DFT results

Formula & Space group & Method & Result \\
\hline
CoBiO (cobalt bismuth oxide) & #166 & SevenNet-0 (machine-learned potential) & lowest optical phonon frequency at Γ (imaginary shown as negative) 27.14 cm-1 \\
Fe-Pd-Ni compound FePd2Ni & #10 & PET-OMat-S (machine-learned potential) & Hill shear modulus 90.66 GPa; E_VRH 217.7 GPa; Poisson's ratio (Voigt–Reuss–Hill average) 0.200; polycrystalline longitudinal sound velocity 4.809 km s⁻¹; polycrystalline shear wave velocity 2.944 km s⁻¹; θD from the mean sound velocity 411.6 K \\